Computed values

short-circuited TiN(111)/Hf0.5Zr0.5O2(001)/TiN(111) capacitor with a polar Pca2_1 film and Ti-terminated electrodes, 8 cation planes thick, ordered alloy, rock-salt TiN strained to fit the film, abrupt single-domain model, polarization counted from cubic fluorite, with 1 O added for each outermost cation at its top interface, polarized toward the top interface, at the interface that the polarization points toward; r2SCAN+rVV10 (remark: not checked against measurements; the film reconstructed here); 2D density of O(film)···Ti(electrode) close contacts 30.3 per nm²; d_min(O_film–Ti_electrode) 1.92 angstrom; average O–Ti contact length (O in the film, Ti in the electrode) 2.12 angstrom; 2D density of Zr(film)···Ti(electrode) close contacts 13.9 per nm²; d_min(Zr_film–Ti_electrode) 2.86 angstrom; average Zr–Ti contact length (Zr in the film, Ti in the electrode) 3.44 angstrom